Computed values

Crystal & Space group & System & Functional & Remark & Change in the work of rigid separation from the pure host value, per selenium atom [eV] & Critical cleavage stress σ_c for rigid separation [GPa] & Relative change in maximum cleavage stress compared with the pristine crystal [%] \\
\hline
iridium & Fm-3m & cleavage along a (111) plane doped with Se at Ir sites, 3.91 Se per nm² or 1 per 4 primitive cells of the plane, neutral cell, cut between atomic planes 2.22 Å apart & r2SCAN & not checked against measurements & -1.77 & 31.9 & -24.8 \\